Simulation summary

Within r2SCAN meta-GGA, a thin (0001)-oriented layer of elemental iron (about 10 Å thick, with Cu for the outermost Fe) (remark: doubtful) is found to have a work function of 5.05 eV.

Experimentally, Ti (P63/mmc) has a mean surface energy of 1.7 J/m². Within DFT (PBEsol), a (0001)-oriented surface of titanium (space group P6/mmm, hexagonal) (7.5 Å film) (remark: doubtful: it includes the strain energy of another functional's geometry) is found to have a surface energy of 2.64 J/m².

The (100) surface of TiSiO4 (space group Pmn21) (8.4 Å film) was studied in DFT (PBEsol), where its electron affinity equals 3.98 eV.

A (110)-oriented surface of Al<sub>2</sub>Ru (space group I4/mmm, tetragonal) (4.4 Å film) was studied in WC, where its work function equals 4.58 eV.

A (11-20)-oriented surface of GaInPSb (space group P3m1, trigonal) (4.3 Å film) was studied in r2SCAN meta-GGA, where its calculated smallest direct gap equals 1.726 eV.

Within r2SCAN meta-GGA, a tin-for-gallium substitution (site 4 of 4) in Al<sub>4</sub>Ga<sub>4</sub>P<sub>3</sub>As<sub>5</sub> (space group Pm, monoclinic) (1 in 8) is found to have a calculated gap between filled and empty levels of 0.000 eV.

A two-dimensional crystal of ReNa<sub>2</sub>I<sub>3</sub>Br<sub>3</sub> was studied in MACE-MPA-0 (machine-learned potential) (remark: doubtful: the cell and its end members may not have kept one structure), where its energy of mixing from Na2ReI6 and Na2ReBr6 as such sheets equals -1.090 meV/atom.

A scandium-for-titanium substitution in TaTiSi<sub>4</sub> (space group C2, monoclinic) (1 in 5) was studied in r2SCAN meta-GGA, where its substitution energy equals -0.04 eV.

MoWS<sub>2</sub>Te<sub>2</sub> (space group Cm, monoclinic) was studied in PET-OMAD-S+D3(BJ) (machine-learned potential), where its shear modulus (Hill average) equals 53.11 GPa, its Young's modulus (Hill average) equals 133.0 GPa and its Poisson's ratio (Hill average) equals 0.252.

Within HSE06@PBE, ordered Sn<sub>0.5</sub>Ge<sub>0.5</sub>Te (space group Cm, monoclinic) (remark: doubtful: the step to a band edge, which was taken from another method's bands, may not hold here) is found to have a calculated smallest direct gap of 0.430 eV.

Al<sub>2</sub>CuAg<sub>2</sub> (space group C2/m, monoclinic) was studied in DFT (PBE), where its lowest optical phonon at the zone centre (negative if imaginary) equals 94.03 cm⁻¹.

A neutral selenium antisite on the bismuth site (site 1 of 2) in GeBi<sub>2</sub>Se<sub>2</sub>Te<sub>2</sub> (space group R3m, rhombohedral) (28-atom cell, from the pure elements) was studied in PET-OMat-S (machine-learned potential) (remark: doubtful: it includes the strain energy of another functional's geometry), where its formation energy equals 1.09 eV.

Experiment gives the (001) surface of Cu (Fm-3m) a work function of 4.6 eV (single crystal, (001) face). A (001)-oriented surface of fcc copper (14.3 Å film) was studied in PBE+D3(BJ), where its work function equals 4.56 eV.

Within rev-vdW-DF2, substitutional potassium in bcc elemental rubidium (1 in 32) is found to have a density of states within about 0.4 eV of the Fermi level of 0.915 states/eV per atom.

The (010) surface of SnGe5 (space group Imm2) (18.5 Å film, hydrogen-capped) was studied in DFT (PBEsol), where its electron affinity equals 4.03 eV.

Within DFT (PBE), a (100)-oriented surface of MnP-type nickel monosilicide (space group Pnma, orthorhombic) (10.3 Å film) is found to have a mean distance to the nearest neighbour of 2.285 Å, a distance between the film's outermost nuclei of 9.346 Å and a shortest distance between two atoms of 2.246 Å.